DFT results

transition-state theory on rev-vdW-DF2//r2SCAN+rVV10 gives MoCl5 adsorbed on amorphous SiO₂ with 4.1 OH/nm² (surface cell area 1.45 nm²) (remark: not checked against measurements; one patch of a glass that a learned potential made; the slab has a lower form) an Arrhenius activation energy Ea,des for desorption of the intact molecule, T = 250 °C of 0.82 eV, a log10 of the molecular desorption rate constant in s⁻¹ at 150 °C of 8.1, a log10 of the molecular desorption rate constant in s⁻¹ at 250 °C of 10.0, a log10 of the molecular desorption rate constant in s⁻¹ at 350 °C of 11.3 and a log10 of the molecular desorption rate constant in s⁻¹ at 450 °C of 12.1.